Simulation summary

compound, case, method, remark, smallest bonded Ga–O distance [Å], largest bonded Ga–O distance [Å], substrate–adsorbate bond distance d(Ga–N) [Å]
clean surface of InGaZnO4 in the amorphous phase, "surface Ga atom (bonded to 3 O, and to N of the adsorbate; 1.9 Å below the adsorbate-free surface's top heavy atom) beside reacted ZrCp(NMe2)3 (split into C9H17N2Zr (on O and Zn) and C2H6N (on Ga)), coverage 0.86 per nm²", r²SCAN+rVV10, "one small patch, and a learned potential made the glass; other products may be lower", 1.83, 1.88, 1.86